First-principles data

HISS run on AgNCO (P21/m), sheet, 2 layers finished: calculated band gap = 4.7 eV
GGA-PBEsol run on Sr3InO (Pm-3m) finished: Poisson's ratio (Hill average) = 0.291, longitudinal speed of sound in a polycrystal = 3.830 km/s, transverse speed of sound in a polycrystal = 2.078 km/s, elastic Debye temperature = 229.2 K
r²SCAN run on (010)-oriented Mg1 Rb2 Se4 Zn2 surface (C2/m, monoclinic), film 4.0 angstroms in thickness finished: surface energy = 0.4 J/m²
GGA-PBEsol run on Al3 Cu2 Ni2 (I4mm, tetragonal) finished: density of states within about 0.4 eV of the Fermi level = 0.350 states/eV per atom
GGA-PBEsol run on (100)-oriented Bi1 Li1 Sr1 surface (Pnma, orthorhombic), film 8.1 angstroms in thickness (remark: doubtful: the cells may differ in a second way, such as a distortion that only some of them made, so their differences needn't come from the stated change) finished: calculated band gap = 0.4 eV
N12 run on O9 Sc2 Y4 (C2/m, monoclinic), neutral scandium vacancy, 30-atom host supercell finished: net spin moment of the cell = 1 μB, largest spin moment on one atom = 0.451 μB
rVV10 run on S5 Te1 Ti3 (P3m1, trigonal), substitutional phosphorus impurity at the tellurium site, site fraction 1/4 finished: density of states within about 0.4 eV of the Fermi level = 0.354 states/eV per atom
GGA-PBEsol run on Ga1 La2 Rh4 Sn3 (C222, orthorhombic), substitutional bismuth impurity at the tin site (4-fold site), site fraction 1/9 finished: density of states within about 0.4 eV of the Fermi level = 0.671 states/eV per atom
GGA-PBEsol run on Ba3RhC3N3 (P63/m), Al substituting for C, 1 in 12 finished: substitution energy = 1.7 eV
HSE run on Mg2 Sr3 (P4/mbm, tetragonal), substitutional calcium impurity at the strontium site (4-fold site), site fraction 1/18 finished: substitution energy = 0.0 eV
GGA-PBEsol run on Ge6 S1 Se3 Te2 (P3m1, trigonal), neutral tellurium vacancy (site 2 of 2), 36-atom host supercell finished: calculated gap between filled and empty levels = 0.000 eV
GGA-PBEsol run on Cl6 K2 Nb1 (P4/mnc, tetragonal), substitutional bromine impurity at the chlorine site (1-fold site), site fraction 1/24 finished: substitution energy = 0.4 eV
r²SCAN+D3(BJ) run on MoReSe4 (Pmmn), sheet, 4 layers finished: density of states within about 0.2 eV of the Fermi level = 0.457 states/eV per atom
r²SCAN+D3(BJ)-ATM run on (100)-oriented Al5 Pd2 Zr1 surface (I4/mmm, tetragonal), film 4.1 angstroms in thickness finished: work function = 4.4 eV
MACE-MPA-0 (machine-learned potential) run on Al12 Co1 Ni1 (P-1, triclinic) finished: transverse speed of sound in a polycrystal = 2.950 km/s, elastic Debye temperature = 397.3 K
mBEEF run on Ir1 Ni3 Zr2 (R-3m, rhombohedral) finished: volume = 14 Å³ per atom
GAM run on C3 Cr2 Ta4 (P3m1, trigonal) finished: density of states within about 0.4 eV of the Fermi level = 0.437 states/eV per atom
GGA-PBEsol run on Rb2Cu2HfTe4 (C222) finished: bulk modulus = 26 GPa
HSE run on Sc4P3Se (Pm-3m) finished: formation energy = -1.8 eV per atom
vdW-DF-C09 run on SrPd2P4 (I4/mmm) finished: density of states within about 0.4 eV of the Fermi level = 0.236 states/eV per atom, shear modulus (Hill average) = 30.57 GPa, Young's modulus (Hill average) = 83.29 GPa, elastic constant C11 = 175.3 GPa, elastic constant C12 = 52.25 GPa, elastic constant C13 = 77.38 GPa
PET-OMat-S (machine-learned potential) run on Ni2 Se3 (R-3c, rhombohedral) finished: shear modulus (Hill average) = 31.14 GPa, Young's modulus (Hill average) = 84.35 GPa, elastic constant C11 = 156.5 GPa, elastic constant C12 = 75.43 GPa, elastic constant C13 = 81.30 GPa, elastic constant C33 = 101.7 GPa
r²SCAN run on CaNi3Sb2 (C2/m), (100) surface, 14.2 Å film finished: work function = 4.1 eV
GGA-PBEsol run on Cr1 Hf4 N3 (P6_3/mmc, hexagonal) finished: density of states within about 0.4 eV of the Fermi level = 0.496 states/eV per atom, spin polarisation near the Fermi level = 5.36 %, shear modulus (Hill average) = 114.3 GPa, Young's modulus (Hill average) = 285.1 GPa, elastic constant C11 = 365.1 GPa, elastic constant C12 = 126.7 GPa
r²SCAN+SOC run on Ta7WC4 (Pm) finished: density of states within about 0.4 eV of the Fermi level = 0.289 states/eV per atom
HSE run on Pd3Ag2Sn (P2/m), (001) surface, 6.9 Å film (remark: doubtful: it includes the strain energy of another functional's geometry) finished: surface energy = 0.9 J/m²
HSE06+D3(BJ) run on Ca2CdI6 (P-31m), neutral I vacancy, 27-atom cell finished: calculated widest gap near the Fermi level = 2.307 eV, calculated gap between filled and empty levels = 0.000 eV
GGA-PBEsol run on Cu1 Ir1, (110) slab, thickness ≈ 8 Å, indexed as {110} in the underlying tetragonal cell, Ru substituted for the outermost Cu finished: mean distance to the nearest neighbour = 2.518 Å, height between the outermost atoms = 5.794 Å, distance from a replaced site to the nearest atom of the rest of the film = 2.539 Å
GGA-PBEsol run on Al3 Ni1 Pt2 Zr3 (P-62m, hexagonal) finished: density of states within about 0.4 eV of the Fermi level = 0.455 states/eV per atom
GGA-PBEsol run on Fe3 Ru1 Y2 (P6_3/mmc, hexagonal) finished: lowest optical phonon at the zone centre (negative if imaginary) = 82.94 cm⁻¹
optPBE-vdW run on Mo1 Se8 Ti1 W2 (Pmm2, orthorhombic) (remark: doubtful: the average over energy may be far from the value at the Fermi level itself, and can even change the other way) finished: density of states within about 0.4 eV of the Fermi level = 0.345 states/eV per atom
optB88-vdW run on Au2 I4 Rb1 Tl1 (I222, orthorhombic) (remark: doubtful: it includes the strain energy of another functional's geometry) finished: formation energy = -0.8 eV per atom
HSE run on As2 Ga3 In5 P6 (Pm, monoclinic), neutral phosphorus vacancy (site 5 of 6), 32-atom host supercell (remark: doubtful: the run may have ended in a false, metastable or unconverged electronic or spin state) finished: net spin moment of the cell = 0.000 μB, largest spin moment on one atom = 0.000 μB